{"compound": "K3AlO3", "space_group": "C2/m", "system": "neutral Al vacancy, 28-atom cell", "method": "PBEsol+D3", "total spin moment m_s of the cell [μB]": 3, "maximum site-projected spin moment [μB]": 0.833}
{"compound": "ordered GaTe0.125Se0.625S0.25", "space_group": "P3m1", "system": "neutral antisite S on the Ga sublattice (SGa) (site 7 of 8), 48-atom host supercell", "method": "PBEsol+D3", "remark": "doubtful: the moment doesn't fit the electron count, so bands are partly filled on this k-mesh", "total spin moment m_s of the cell [μB]": 0.795, "maximum site-projected spin moment [μB]": 0.261}
{"compound": "KHO", "space_group": "P21/c", "system": "neutral interstitial Cu (Cu_i), 24-atom host supercell", "method": "rev-vdW-DF2+U", "total spin moment m_s of the cell [μB]": 0.959, "maximum site-projected spin moment [μB]": 0.178}
{"compound": "orthorhombic CuGeO3", "system": "Cr incorporated on the Ge sublattice (CrGe), 1 out of 6", "method": "r2SCAN+rVV10", "remark": "not the ground state; doubtful: two programs disagree under rVV10", "total spin moment m_s of the cell [μB]": 8}